DFT results

r2SCAN gives BaOsGeO6 (P312) (+3.6% shear strain between [1-100] and [11-20]) a strain energy of 3.236 meV per atom and a shearing stress of 2.020 GPa.

LDA predicts that BaSrRhGe (R3m, No. 160) has a computed bandgap energy of 0.00 eV.